Simulation summary

YLuSbBi (R3m, no. 160) was studied in MACE-MPA-0 (machine-learned potential), where its formation enthalpy equals -0.96 eV/atom.